DFT results

Calculations on a sheet of ZrTi2SnSe8 with GFN1-xTB (tight binding) yield a theoretical gap between the highest occupied and lowest unoccupied levels of 0.000 eV.
With r²SCAN, we obtain for Co_Zn in ilmenite-type zinc metastannate (doped with 25% cobalt) a theoretical gap between the highest occupied and lowest unoccupied levels of 0.599 eV.